{"compound": "HfF4(-111)", "system": "top Hf atom (originally bonded to 6 F) carrying 2 NMe2 (the surface has 2 F fewer), 1.78 nm² cell", "method": "r2SCAN+rVV10", "remark": "a state may be metastable", "net Bader charge on the Hf atom [e]": 2.64, "overall QTAIM (Bader) charge of the ligands [e]": -0.97, "Δz(Hf), outward positive [Å]": 0.05, "length of the shortest bond between Hf and a surface atom [Å]": 2.12, "number of surface bonds retained by the Hf atom": 4}